Computed values

amorphous Ge24Sb8S50Te18 / r²SCAN+rVV10 (remark: a learned potential made the glass) / density (d): 3.755 g/cm^3 / Young's modulus E: 19.2 GPa / mean coordination: 2.59 / bond length averaged over all bonds: 2.385 angstrom / formation energy relative to the pure elements: -0.201 eV atom⁻¹